First-principles data

1. SSb2SeTe (No. 11), +2% biaxial strain parallel to (010): rVV10 cell volume per atom 30.8 A^3/atom
2. VSeCl (C2/m): r2SCAN+D3(BJ) (remark: doubtful: it relaxed to a cell whose proportions differ from the given one's by over 8%) cell volume per atom 21.5 A^3/atom